Calculated properties

- Ca4Pd4Ga3 in C2/c: r2SCAN maximum ρλ over the transport axes 31.8 ×10⁻¹⁶ Ω m²